compound; space group; theory; result
ZnFe2; Fd-3m; r2SCAN; total magnetic moment per atom 1.70 Bohr magnetons per atom
NbRhBa2O6; Cmcm; r2SCAN; formation energy ΔE_cp relative to the most competing phases 50 meV per atom